| Crystal | Symmetry | System | Functional | Remark | Result | experiment |
|---|---|---|---|---|---|---|
| Tl2TeCl6 | Fm-3m | - | r2SCAN meta-GGA | - | bulk modulus K 18 GPa | - |
| Cs2AgCl3 | P63/mmc | - | r2SCAN+rVV10 | - | ρ 3.68 g cm⁻³; energy relative to competing phases 110 meV/atom; cohesive energy 3.13 eV per atom | - |
| VReO6 | P1 | - | r2SCAN+rVV10 | - | energy relative to competing phases 15 meV/atom | - |
| PoSeS | Cm | - | r2SCAN+D4 | - | ΔE_f -0.02 eV per atom | - |
| antiperovskite Mg3PN | - | - | r2SCAN+rVV10 | - | mean atomic volume 14.2 Å³/atom | - |
| Na4TaO4Cl | C2/c | - | DFT (PBE) | - | mean atomic volume 15.9 Å³/atom | - |
| BiMgO2Br | P21/m | - | r2SCAN meta-GGA | - | ρ 5.82 g cm⁻³; energy relative to competing phases 80 meV/atom; cohesive energy 4.06 eV per atom | - |
| CuGaI2Br2 | C2 | - | r2SCAN+rVV10 | - | ΔE_f -0.60 eV per atom | - |
| SrTcO3 | Pnma | - | r2SCAN meta-GGA | - | ρ 6.27 g cm⁻³; energy relative to competing phases -61 meV/atom; cohesive energy 5.74 eV per atom | - |
| Tb2Cl5F | Pm | - | HSE06 hybrid DFT | 4f levels left out | computed minimum vertical gap between the valence and conduction bands 5.32 eV | - |
| lithium metasilicate (Li2SiO3) | Cmc21 | - | HSE06 hybrid DFT | - | ΔE_f -2.63 eV per atom | formation enthalpy -1648.1 kJ/mol (298 K) |
| Mn2Co2N | P4/mmm | - | r2SCAN meta-GGA | - | maximum local magnetic moment 3.94 Bohr magnetons; μ_0M 2.17 T; Fermi-level spin polarization magnitude 53 %; energy of the lowest non-ferromagnetic order relative to the ferromagnetic state 12.8 meV per magnetic atom | - |
| NiBe | Pm-3m | no spin | r2SCAN meta-GGA | - | ρ 6.48 g cm⁻³; cohesive energy 4.69 eV per atom; D(E_F) 0.53 per eV per atom | NiBe (B2, Pm-3m): density 6.25 g/cm³ |
| ZnCoSe2 | R3m | - | r2SCAN+rVV10 | - | ΔE_f -0.54 eV per atom | - |
| Fe2Os(CN)6 | P-31m | without spin polarization | r2SCAN meta-GGA | - | computed minimum vertical gap between the valence and conduction bands 0.59 eV | - |
| MnVSe2 | P4/mmm | - | r2SCAN meta-GGA | - | total magnetic moment per atom 0.00 μ_B/atom | - |
| LaAu2 | Imma | - | DFT (PBE) | - | bulk modulus K 65 GPa | - |
| Li5AuO4 | C2/m | - | r2SCAN meta-GGA | - | mean atomic volume 10.2 Å³/atom | - |
| BaAu4Ge4 | I4/m | without spin polarization | r2SCAN meta-GGA | - | ΔE_f -0.18 eV per atom | - |
| Li3YO3 | Pm-3m | - | evGW0 from r2SCAN | - | E_g^dir (evGW₀) 4.57 eV | - |
| RbInSn2Se6 | P1 | - | r2SCAN meta-GGA | - | mean atomic volume 32.6 Å³/atom | - |
| hafnium disulfide (HfS2) | P63/mmc | - | HSE06+D3 | - | total magnetic moment per atom 0.00 μ_B/atom | - |
| barium thioaluminate (BaAl2S4) | Ama2 | - | r2SCAN meta-GGA | - | mean atomic volume 25.6 Å³/atom | - |
| lanthanum oxyfluoride (LaOF) | P4/nmm | - | HSE06 hybrid DFT | - | computed bandgap energy 6.11 eV | - |